Relaxed structures from a DFT study of a Ga vacancy near the interface of SiO2 on the polar faces of Al0.25Ga0.75N

They can include metastable forms and reference structures, such as a clean host or a free molecule. Learned potentials proposed many of the starting structures, and made any amorphous part.

A periodic cell (Al40Ga117H12N150O146Si66, charge +3), relaxed in HSE06:
531
Lattice="11.0371 11.4701 0 -11.9201 11.4701 0 0.8757 -0.6175 24.9292" pbc="T T T"
N -2.979 7.173 0.473
N -9.165 8.828 0.461
N 2.303 8.831 0.459
N -3.425 18.641 0.506
N -6.845 11.056 0.618
N 4.622 11.058 0.599
N -2.071 4.151 0.686
N 3.301 5.708 0.732
N 0.169 6.437 0.719
N -6.054 7.921 0.702
N 5.423 7.925 0.7
N -2.514 15.617 0.719
N 2.857 17.177 0.73
N -0.274 17.909 0.721
N -5.676 16.35 0.779
N 5.8 16.354 0.753
N -1.102 1.13 0.942
N 1.041 3.383 0.859
N -0.721 9.555 0.863
N -3.694 10.309 0.872
N 7.78 10.318 0.867
N -10.03 11.873 0.879
N 1.442 11.879 0.89
N -4.691 13.364 0.92
N 6.784 13.367 0.878
N 0.594 14.855 0.873
N -1.159 21.02 0.855
N -1.552 12.599 0.97
N -7.776 14.152 0.982
N 3.693 14.155 0.966
Ga -3.447 5.4 1.239
Ga -1.182 7.702 1.231
Ga -7.381 9.288 1.226
Ga 4.098 9.294 1.217
Ga -1.623 19.172 1.242
Ga -0.32 4.687 1.338
Ga 1.929 7.025 1.271
Ga -4.257 8.495 1.307
Ga 7.22 8.507 1.313
Al -10.419 10.051 1.279
Al 1.057 10.056 1.286
Ga -8.172 12.305 1.324
Ga 3.307 12.31 1.322
Ga -3.887 16.874 1.264
Ga 1.486 18.494 1.274
Ga -2.465 2.386 1.405
Ga 2.793 3.964 1.428
Al 5.023 6.167 1.385
Al 9.492 10.847 1.431
Ga -5.123 11.542 1.381
Ga 6.349 11.549 1.358
Ga -2.906 13.859 1.446
Ga 2.35 15.435 1.434
Ga -0.758 16.164 1.352
Al 4.579 17.631 1.382
Al 0.599 1.643 1.461
Al -1.988 10.844 1.452
Al 0.154 13.118 1.478
Ga -6.006 14.631 1.535
Ga 5.469 14.632 1.505
N -3.442 5.437 3.237
N -1.202 7.707 3.219
N -7.368 9.21 3.233
N 4.112 9.214 3.227
N 1.106 9.969 3.212
N -1.644 19.171 3.225
N 0.665 21.434 3.205
N 0.632 1.627 3.327
N -0.307 4.676 3.286
N 5.011 6.205 3.291
N 1.978 6.998 3.263
N -4.316 8.467 3.263
N 7.164 8.468 3.267
N -2.029 10.778 3.332
N 9.449 10.778 3.309
N -5.14 11.543 3.35
N 6.335 11.545 3.31
N -8.192 12.306 3.301
N 3.29 12.313 3.298
N 0.188 13.102 3.345
N -0.748 16.147 3.304
N -3.881 16.906 3.263
N 4.565 17.674 3.286
N 1.532 18.464 3.268
N 2.811 3.984 3.368
N -2.947 13.859 3.408
N 8.533 13.863 3.351
N 5.469 14.663 3.419
N 2.367 15.453 3.373
N -6.006 14.656 3.463
Ga 1.03 3.421 3.936
Ga -2.088 4.195 3.913
Al 3.266 5.734 3.908
Ga 0.17 6.465 3.862
Ga -2.963 7.201 3.885
Al -6.053 7.969 3.865
Al 5.428 7.977 3.864
Al 2.393 8.743 3.877
Ga -0.688 9.482 3.861
Ga -3.808 10.244 3.916
Ga 7.665 10.261 3.907
Ga -6.914 10.996 3.92
Ga 4.579 11.007 3.915
Ga -9.972 11.776 3.874
Ga 1.519 11.783 3.873
Ga -1.583 12.571 3.937
Ga 9.882 12.577 3.913
Ga -7.812 14.105 3.942
Ga 3.684 14.113 3.948
Ga -2.521 15.679 3.934
Al -5.595 16.441 3.925
Al 5.881 16.431 3.916
Al 2.823 17.203 3.913
Ga -0.273 17.938 3.883
Ga -3.403 18.681 3.9
Al 1.943 20.208 3.882
Ga -1.136 20.954 3.854
Ga -4.71 13.322 4.001
Ga 6.769 13.33 3.962
Ga 0.594 14.897 3.955
N 3.239 5.732 5.819
N 0.192 6.43 5.846
N -2.954 7.221 5.846
N -6.057 8.003 5.785
N 5.423 8.006 5.783
N 2.415 8.716 5.81
N -0.697 9.493 5.826
N -9.983 11.782 5.827
N 1.508 11.791 5.825
N -5.589 16.435 5.835
N 5.885 16.424 5.817
N 2.794 17.202 5.823
N 1.962 20.178 5.813
N -1.148 20.953 5.807
N 0.994 3.422 5.871
N -2.039 4.194 5.865
N -3.84 10.271 5.891
N 7.627 10.285 5.871
N -6.892 10.976 5.895
N 4.604 10.989 5.886
N -1.585 12.552 5.892
N 9.873 12.558 5.852
N 6.749 13.29 5.901
N -7.823 14.093 5.893
N 3.673 14.102 5.894
N 0.554 14.894 5.896
N -2.472 15.673 5.896
N -0.256 17.894 5.87
N -3.396 18.688 5.863
N -4.731 13.282 6.01
Ga 0.607 1.598 6.445
Ga 2.767 3.94 6.448
Al -0.299 4.672 6.43
Al 1.932 6.962 6.406
Ga -1.173 7.711 6.433
Al 4.153 9.238 6.438
Ga 1.077 10.011 6.432
Ga 9.434 10.756 6.433
Ga 8.539 13.844 6.436
Ga -2.884 13.864 6.423
Ga -6.075 14.674 6.436
Al 1.487 18.425 6.423
Ga 0.61 21.466 6.438
Ga -3.399 5.437 6.503
Ga 5.008 6.242 6.497
Ga -4.301 8.465 6.492
Ga 7.183 8.489 6.49
Al -7.344 9.216 6.451
Ga -2.038 10.75 6.455
Al -5.17 11.469 6.454
Al 6.332 11.536 6.471
Ga -8.231 12.28 6.486
Ga 3.271 12.292 6.471
Ga 0.204 13.071 6.468
Ga 5.458 14.637 6.478
Ga 2.343 15.408 6.461
Al -0.727 16.146 6.475
Ga -3.834 16.918 6.535
Ga 4.57 17.692 6.497
Ga -1.615 19.191 6.461
N -0.298 4.636 8.319
N 1.939 6.936 8.319
N 1.484 18.39 8.331
N 0.632 1.553 8.389
N 2.81 3.891 8.394
N -1.203 7.734 8.386
N -7.298 9.185 8.361
N 4.197 9.205 8.357
N 1.095 10.069 8.404
N -2.031 10.741 8.435
N 9.442 10.733 8.374
N -5.155 11.497 8.399
N 6.329 11.551 8.372
N -8.255 12.326 8.449
N 3.241 12.329 8.433
N 0.224 13.016 8.425
N -2.933 13.826 8.4
N 8.531 13.829 8.358
N 5.424 14.676 8.439
N 2.361 15.358 8.407
N -0.747 16.086 8.378
N -1.649 19.2 8.416
N 0.617 21.512 8.4
N -3.446 5.422 8.463
N 5.068 6.212 8.508
N 7.145 8.447 8.463
N -4.338 8.453 8.481
Ga -4.738 13.326 8.53
N -6.071 14.664 8.464
N -3.883 16.865 8.509
N 4.62 17.689 8.502
Ga 0.123 6.426 8.895
Ga 2.408 8.734 8.894
Ga 9.854 12.541 8.949
Ga -1.576 12.559 8.942
Al 3.681 14.12 8.932
Ga -0.323 17.901 8.935
Ga 1.937 20.193 8.915
Ga 1.018 3.355 9.002
Ga -2.07 4.134 8.986
Ga 3.277 5.656 9.012
Ga -0.646 9.473 9.009
Ga -3.814 10.224 8.992
Ga 7.666 10.255 8.987
Ga 4.577 11.019 9.007
Al -10.008 11.789 8.997
Al 1.539 11.807 9.043
Ga 6.766 13.356 9.003
Al -7.831 14.108 8.95
Ga 2.837 17.125 9.028
Ga -2.958 7.2 9.1
Al -6.057 7.976 9.148
Al 5.437 7.985 9.134
Ga -6.935 10.977 9.082
Ga 0.601 14.821 9.065
Ga -2.506 15.606 9.062
Al -5.601 16.394 9.145
Al 5.877 16.395 9.127
Ga -3.405 18.682 9.115
Ga -1.147 20.973 9.069
N 0.162 6.452 10.817
N 2.401 8.647 10.835
N -7.904 14.14 10.811
N 3.646 14.167 10.772
N 1.894 20.09 10.846
N -2.059 4.078 10.9
O -3.557 10.083 10.904
N 7.7 10.257 10.907
N -10.044 11.808 10.922
N -1.569 12.551 10.873
N 9.823 12.557 10.855
N -0.296 17.907 10.865
N 0.951 3.28 10.96
N 3.201 5.686 11.01
N -0.553 9.5 11.016
N -7.093 10.933 10.979
N 4.552 10.998 10.999
N 1.588 11.808 11.012
N 6.807 13.363 10.956
N 0.536 14.704 11.04
N -2.505 15.498 11.003
N 2.764 17.153 11.022
Al 1.877 6.926 11.128
N -2.928 7.201 11.05
N 5.362 8.068 11.14
N -5.622 16.379 11.124
N 5.87 16.38 11.1
N -3.395 18.659 11.065
N -1.111 21.002 11.072
N -6.101 8.068 11.156
Al 1.427 18.373 11.172
Ga -1.885 10.756 11.314
Ga -8.235 12.331 11.289
Al 0.502 1.502 11.518
Ga -0.311 4.651 11.473
Ga 9.433 10.803 11.53
Ga 6.371 11.558 11.499
Ga 3.403 12.444 11.497
Al 8.568 13.814 11.53
Ga -3.322 5.36 11.644
Al -7.57 9.305 11.613
Al 3.971 9.32 11.636
Ga 1.248 9.997 11.578
N -4.475 12.802 11.56
Al 0.182 12.903 11.626
Ga 5.383 14.528 11.564
Ga -0.682 16.133 11.55
Ga 0.715 21.472 11.578
Ga 2.633 3.88 11.652
Ga -1.116 7.682 11.694
Ga -4.248 8.457 11.729
Ga 7.238 8.53 11.694
Ga 2.327 15.323 11.66
Ga -3.762 16.857 11.727
Ga -1.59 19.181 11.743
Ga 4.933 6.28 11.801
Al -2.554 13.833 11.758
Ga -6.51 14.876 11.829
Ga 4.53 17.665 11.796
N -4.945 11.966 12.085
O 4.621 13.462 13.033
O 0.232 0.951 13.149
O 2.719 9.709 13.089
O -8.975 9.752 13.078
O -6.628 13.667 13.142
H 2.875 3.78 13.165
O -0.066 5.174 13.195
H -0.881 7.886 13.199
O -0.273 12.109 13.167
O 8.886 13.634 13.224
H 2.361 15.217 13.184
O 6.505 11.406 13.27
O -0.551 16.602 13.284
H -1.392 19.268 13.264
O -2.754 5.216 13.358
O -2.57 13.313 13.382
O -3.232 16.666 13.433
O -3.84 8.799 13.501
O 7.533 8.928 13.456
O 4.994 5.963 13.609
O 4.549 17.615 13.628
O 9.084 11.061 13.718
Si 9.86 12.572 13.93
Si 7.506 10.427 14.033
Si -1.353 5.257 14.136
Si -1.558 12.308 14.16
Si -1.836 16.699 14.239
O -2.34 10.835 14.343
O 3.411 7.721 14.616
Si -8.589 9.355 14.644
Si 4.764 13.793 14.634
O 2.819 19.263 14.598
Si 3.078 9.288 14.671
Si -3.48 9.721 14.73
O 5.899 14.983 14.711
O -7.24 10.231 14.797
Si -6.604 13.872 14.753
O 4.403 10.143 14.907
O -5.476 15.024 14.927
Si 3.67 17.922 14.942
Si 4.194 6.341 14.973
O -1.408 6.654 15.039
O -1.201 4.118 15.249
O 3.019 5.243 15.234
O -8.101 14.216 15.238
O 3.306 14.242 15.166
O -1.752 15.417 15.213
O 2.56 16.765 15.201
O -1.8 18.012 15.215
O -0.835 1.518 15.45
O -4.737 10.347 15.478
O -6.132 12.521 15.484
O 6.934 10.515 15.553
O 5.224 12.564 15.559
O -1.103 12.908 15.575
O 1.222 3.222 15.706
O 0.747 14.781 15.669
O -3.794 5.756 15.757
O 1.946 9.52 15.799
O -9.64 9.596 15.833
Si -6.212 10.948 15.803
Si 2.273 15.296 15.821
Si 2.736 3.776 15.867
Si 5.401 10.989 15.859
Si -0.356 2.981 15.995
O -2.803 8.667 16.038
Si -0.788 14.449 16.043
Si 6.644 15.674 15.977
O -4.122 17.147 15.986
Si -2.606 6.822 16.061
Si -4.726 15.642 16.214
O 5.092 6.545 16.34
O -6.492 6.7 16.323
Si -2.923 18.226 16.345
O 8.686 8.355 16.524
O -0.456 9.75 16.615
O 7.715 14.649 16.603
O -1.005 21.245 16.695
O -3.703 14.555 16.811
O 5.49 15.878 17.09
Si 1.065 9.422 17.161
Si 0.511 20.938 17.201
Si -1.914 9.619 17.263
O -6.719 10.635 17.289
O -5.903 15.788 17.316
O 3.014 3.866 17.427
Si 9.463 9.51 17.38
O 4.916 10.644 17.35
O 2.529 15.364 17.388
O -0.851 3.081 17.542
O -2.816 10.932 17.502
O -2.197 6.658 17.591
O 8.602 10.867 17.631
O -1.225 14.591 17.608
Si 5.082 17.343 17.643
Si 5.623 5.827 17.739
O -2.414 17.769 17.808
O 1.081 7.97 17.906
O 0.604 19.473 17.93
Si -2.427 3.096 17.966
Si -2.771 14.538 18.142
O 1.527 10.566 18.217
O -10.017 10.598 18.264
O -4.637 6.45 18.43
O 6.945 6.381 18.547
O -1.704 8.999 18.723
O 3.922 17.167 18.732
O -2.838 4.415 18.828
Si 3.156 4.677 18.794
O 4.392 5.732 18.767
Si -3.106 6.008 18.797
O 8.296 13.231 18.797
Si 2.658 16.146 18.773
Si -6.57 11.075 18.851
Si 4.935 11.076 18.912
Si -3.445 11.622 18.892
O -2.999 13.154 18.926
O -2.088 20.504 18.883
O 1.831 5.582 19
O -5.016 11.453 18.972
Si 8.018 11.647 18.954
O 1.363 17.083 19.016
Si -3.46 17.357 18.978
O -7.407 12.438 19.105
O 4.055 12.43 19.102
O -3.264 15.744 19.11
O 6.461 11.436 19.208
Si 1.385 7.107 19.282
Si 0.932 18.62 19.299
Si 1.259 11.13 19.735
O 3.436 3.497 19.843
O -6.994 9.797 19.767
O 4.414 9.799 19.787
Si -10.198 11.162 19.789
O 2.929 14.947 19.807
O 2.132 1.245 19.974
O 2.599 7.862 20.014
O -0.305 10.894 20.033
O 1.664 12.675 19.95
O 2.183 19.369 19.988
Si -1.559 9.895 20.1
Si -8.305 13.383 20.096
Si 3.141 13.37 20.076
O -2.599 6.629 20.182
O 0.067 6.948 20.226
Si 9.95 9.963 20.214
O -2.853 10.835 20.172
O 11.241 10.918 20.228
O 8.721 10.998 20.262
O -3.011 18.07 20.339
O -0.342 18.493 20.309
Si -8.171 9.169 20.714
Si 3.255 9.155 20.727
O -9.269 10.348 20.826
O 2.099 10.287 20.82
Si -1.321 7.183 21.012
Si -1.732 18.71 21.1
O -1.459 8.784 21.236
O -1.925 20.301 21.35
O -7.544 13.385 21.512
O 3.888 13.383 21.502
O -6.093 11.239 22.105
O 5.341 11.233 22.102
O -7.81 8.685 22.227
O 3.632 8.692 22.241
O -1.431 6.489 22.491
Si -6.656 12.643 22.614
Si 4.789 12.644 22.601
O -1.796 18 22.587
O 5.375 4.211 23.241
O -5.328 8.648 23.199
O 6.133 8.641 23.181
O 4.933 15.705 23.22
O 1.165 18.77 23.245
O -0.019 4.328 23.287
O 1.574 7.31 23.253
O -0.444 15.765 23.316
O -1.244 1.931 23.379
O -2.696 4.109 23.394
O 2.771 4.692 23.358
O -4.085 6.271 23.397
O 7.402 6.256 23.411
O -5.475 13.421 23.412
O -1.718 13.396 23.413
O 5.975 13.425 23.384
O -3.126 15.599 23.424
O 2.325 16.158 23.361
O 1.562 0.861 23.522
Ga -5.445 10.388 23.549
Ga 6.02 10.382 23.529
O 1.1 12.346 23.543
Si 2.302 19.84 23.548
O 4.675 6.619 23.558
O -2.731 8.343 23.566
O 8.707 8.33 23.606
Si 2.711 8.382 23.561
O -3.702 10.918 23.612
O 7.764 10.908 23.592
O 4.221 18.101 23.564
Ga 1.217 5.57 23.691
Si -2.53 6.754 23.66
O -9.439 9.848 23.693
O 2.01 9.86 23.706
O 10.338 10.345 23.674
O -1.132 10.351 23.666
O -7.776 12.119 23.743
O 3.675 12.132 23.741
Ga -4.889 15.197 23.748
Ga 6.579 15.19 23.729
Ga 0.77 17.041 23.691
Si -2.963 18.217 23.695
Si -1.262 3.472 23.797
Si 6.153 7.237 23.849
Si -1.704 14.939 23.827
Ga -0.187 0.592 23.888
Si 4.218 5.079 23.857
Si -5.334 7.239 23.855
Ga -0.644 12.069 23.915
Si 3.771 16.553 23.855
Si -2.606 9.858 24.032
Si 8.861 9.855 24.029
Si -9.184 11.403 24.047
Si 2.275 11.414 24.06
H 1.948 2.74 24.765
H 0.099 9.045 24.774
H -3.851 12.72 24.824
H 7.619 12.716 24.783
H 1.496 14.214 24.779
H -0.337 20.498 24.764
H -6.785 13.571 24.899
H 4.666 13.572 24.883
